Calculated properties

PBEsol run on cobalt in P63/mmc, decohesion at a (0001) layer of interstitial hydrogen atoms, 6.37 H per nm² or 1 per 3 primitive cells of the plane, neutral cell, cut between atomic planes 1.98 Å apart finished: change in relaxed cleavage energy per hydrogen atom (energy of segregation from the crystal to the cleaved surface, negative means embrittlement) = -0.63 eV, change in relaxed work of separation ΔW_sep/W_sep,0 relative to the pure crystal = -12.6 %